Simulation summary

With r²SCAN+rVV10, we obtain for initially unpassivated rhodium (111) surface with chlorine adsorbed to an areal density of 16.1 atoms/nm² (0.75 nm² cell) (remark: a rebuilt layer, which a real surface needn't reach; r2SCAN+rVV10's magnetism here may be an artefact; this method missed its lab check on level shifts) a work function of 7.22 eV and a change in work function from the unmodified surface of 1.98 eV. Calculations on the insertion reaction MoF$_5$ + SiF$_2$ → Mo(SiF$_3$)F$_4$ in the gas phase with ωB97X-D3(BJ) yield a Mo-F distance (reacting bond in the first reactant) of 1.81 Å, a Mo-F Mayer bond order (reacting bond in the first reactant) of 0.96 and a Hirshfeld charge on the Mo in the first reactant of 1.08 e.